Simulation summary

r2SCAN+rVV10 gives the reaction Si-H* + AlCl3 → Si-AlCl2* + HCl (ligand exchange on a hydrogen-ended surface) on Si(111), with one H on each top Si atom (1.15 nm² cell) a length of the new Al-Si bond in the product of 2.42 Å.

r2SCAN+rVV10 predicts that the reaction Al(CH3)3(g) → Al(CH3)2* + CH3* (dissociative adsorption) at two neighbouring atoms of a step's edge (bare Si and bare Si) on stepped 4H-SiC(000-1) surface with bilayer steps, H-terminated except at the reaction site (surface supercell of 2.62 nm²) has a length of the new Al-Si bond in the product of 2.46 Å and a length of the new C-Si bond in the product of 1.90 Å.